Calculated properties

formula, space group, case, functional, min. optical phonon freq. at Γ (imag. as negative) [cm-1]
SbSc3O6, R3, -, SevenNet-l3i5+D3(BJ) (machine-learned potential), 89.53
Ba2Zr2SSe5, Amm2, -, SevenNet-l3i5 (machine-learned potential), -43.12
La2CdTiO6, Fm-3m, -, CHGNet 0.3.0 (machine-learned potential), -313.9
fct iron platinum, -, (001) plane strained biaxially by +1.6%, SevenNet-0 (machine-learned potential), 101.9